According to r2SCAN meta-GGA, Sn7Ir5 (space group I4mm, #107) has a mass per unit volume of 12.44 g cm⁻³, a decomposition energy (negative if stable) of 3 meV/atom, a cohesive energy per atom of 5.14 eV/atom and an electronic DOS g(EF) of 0.35 per eV per atom.
At the r2SCAN+rVV10 level, beta-GaO2H shows a mass per unit volume of 5.47 g cm⁻³, a decomposition energy (negative if stable) of 10 meV/atom and a cohesive energy per atom of 4.54 eV/atom. As measured, GaO2H (orthorhombic, Pnma) has a density of 5.2 g/cm³.
At the r2SCAN meta-GGA level, GaCr3N (space group P-4m2, #115) shows a mass per unit volume of 6.35 g cm⁻³, a decomposition energy (negative if stable) of 41 meV/atom, a cohesive energy per atom of 3.97 eV/atom and an electronic DOS g(EF) of 0.48 per eV per atom.
At the r2SCAN+U level, Mg6VO8 (space group Fm-3m) shows a mass per unit volume of 3.64 g cm⁻³ and a decomposition energy (negative if stable) of 25 meV/atom.
According to r2SCAN meta-GGA, WMgSrBaO6 (space group P4/nmm, #129) has a mass per unit volume of 6.84 g cm⁻³, a decomposition energy (negative if stable) of 4 meV/atom and a cohesive energy per atom of 6.06 eV/atom.
According to r2SCAN meta-GGA, Ga2Ta5C3 (space group R-3m, #166) has a mass per unit volume of 13.26 g cm⁻³, a decomposition energy (negative if stable) of 0 meV/atom, a cohesive energy per atom of 7.44 eV/atom and an electronic DOS g(EF) of 0.20 per eV per atom.
According to r2SCAN meta-GGA, Rh3B (space group Pnma, #62) has a mass per unit volume of 11.15 g cm⁻³, a decomposition energy (negative if stable) of 35 meV/atom, a cohesive energy per atom of 5.83 eV/atom and an electronic DOS g(EF) of 1.25 per eV per atom.
According to r2SCAN meta-GGA, Fe2CaSi2 (space group I4/mmm, #139) has a mass per unit volume of 4.37 g cm⁻³, a decomposition energy (negative if stable) of 33 meV/atom, a cohesive energy per atom of 4.50 eV/atom and an electronic DOS g(EF) of 0.37 per eV per atom.
At the r2SCAN meta-GGA level, Rh8Y3Ca (space group R3m, #160) shows a mass per unit volume of 8.90 g cm⁻³, a decomposition energy (negative if stable) of -4 meV/atom, a cohesive energy per atom of 5.54 eV/atom and an electronic DOS g(EF) of 0.53 per eV per atom.
According to r2SCAN meta-GGA, B2 AlPd has a mass per unit volume of 7.80 g cm⁻³, a decomposition energy (negative if stable) of 35 meV/atom, a cohesive energy per atom of 4.74 eV/atom and an electronic DOS g(EF) of 0.30 per eV per atom. In the lab, it shows a density of 7.812 g/cm³ (cubic, phase stable above 1128 K, X-ray).
According to DFT (PBEsol), Co21Sn2B6 (space group Fm-3m) has a mass per unit volume of 9.02 g cm⁻³, a decomposition energy (negative if stable) of 2 meV/atom and an electronic DOS g(EF) of 1.20 per eV per atom.
At the r2SCAN meta-GGA level, Co5Mg2B4 (space group Fmmm, #69) shows a mass per unit volume of 5.74 g cm⁻³, a decomposition energy (negative if stable) of 33 meV/atom, a cohesive energy per atom of 4.90 eV/atom and an electronic DOS g(EF) of 0.23 per eV per atom.
According to r2SCAN meta-GGA, VGaO4 (space group Cmcm, #63) (ISPIN = 1) has a mass per unit volume of 4.46 g cm⁻³ and a cohesive energy per atom of 5.48 eV/atom.
According to r2SCAN meta-GGA, BaN3Cl (space group P21/m, #11) has a mass per unit volume of 3.67 g cm⁻³, a decomposition energy (negative if stable) of 20 meV/atom and a cohesive energy per atom of 4.62 eV/atom.
According to r2SCAN meta-GGA, V2LiN3 (space group C2/m, #12) has a mass per unit volume of 5.02 g cm⁻³, a decomposition energy (negative if stable) of 6 meV/atom, a cohesive energy per atom of 5.35 eV/atom and an electronic DOS g(EF) of 0.41 per eV per atom.
At the r2SCAN+U level, V6CuO15 (space group Cm, #8) shows a mass per unit volume of 3.83 g cm⁻³, a decomposition energy (negative if stable) of 22 meV/atom and an electronic DOS g(EF) of 0.10 per eV per atom.